Simulation summary

compound; symmetry; method; result; observed
benitoite (BaO₉Si₃Ti); -; revPBE; "aggregate shear modulus 54.5 GPa; polycrystalline Young's modulus E 139 GPa; effective isotropic Poisson ratio 0.271; elastic constant C11 168 GPa; elastic constant C12 55.9 GPa; elastic constant C13 67.4 GPa"; -
beta′-AgMg; -; r2SCAN+D4; "aggregate shear modulus 33.3 GPa; polycrystalline Young's modulus E 86.8 GPa; effective isotropic Poisson ratio 0.302; elastic constant C11 93.0 GPa; elastic constant C12 63.2 GPa; elastic constant C13 63.2 GPa"; C11 = 85 GPa, C12 = 57.65 GPa (beta', single crystal, 200 K)
B2 cobalt aluminide; -; r2SCAN+rVV10; "aggregate shear modulus 140 GPa; polycrystalline Young's modulus E 334 GPa; effective isotropic Poisson ratio 0.193; elastic constant C11 330 GPa; elastic constant C12 107 GPa; elastic constant C13 107 GPa"; Young's modulus = 294 GPa (B2)
inverse spinel nickel ferrite; Imma, orthorhombic; PBE0; "aggregate shear modulus 79.2 GPa; polycrystalline Young's modulus E 210 GPa; effective isotropic Poisson ratio 0.326"; "NiFe2O4 (Fd-3m): Young's modulus = 180 GPa, Poisson's ratio = 0.327 (polycrystal, 298 K); NiFe2O4 (trevorite, Fd-3m): shear modulus = 71.3 GPa (ultrasonic)"